* monoclinic LaTi2SbO6 (Cm), at p = 8 GPa: SCAN N(E) within ~0.2 eV of EF 0.122 states/eV per atom
* hexagonal AgAl (P-6m2): LDA+SOC N(E) within ~0.2 eV of EF 0.249 states/eV per atom, Fermi velocity averaged over the Fermi surface 9.541 10⁵ m/s
* trigonal PbSi5 (P3m1), -2.4% uniaxial strain parallel to [0001]: PBE N(E) within ~0.2 eV of EF 0.131 states/eV per atom
* rock-salt TiC (Fm-3m): AM05 N(E) within ~0.2 eV of EF 0.151 states/eV per atom, Fermi velocity averaged over the Fermi surface 5.638 10⁵ m/s, direction-averaged Drude plasma frequency 3.573 eV, direction-averaged ρλ 23.84 10⁻¹⁶ Ω m²
* cubic ordered EuHg0.5Cd0.5 (Fm-3m), keeping the Eu2HgIn lattice: LDA (remark: doubtful) N(E) within ~0.2 eV of EF 0.673 states/eV per atom, spin polarization around the Fermi energy 2.38 %
* hexagonal niobium nitride (P-62m): r²SCAN N(E) within ~0.2 eV of EF 0.125 states/eV per atom, ΔE relative to the WC-type structure -5.04 meV per atom
* HfZr4C2N3 (R-3m): r2SCAN+rVV10 N(E) within ~0.2 eV of EF 0.231 states/eV per atom
* rhombohedral ordered W0.2Mo0.8 (R-3m): PBEsol N(E) within ~0.2 eV of EF 0.832 states/eV per atom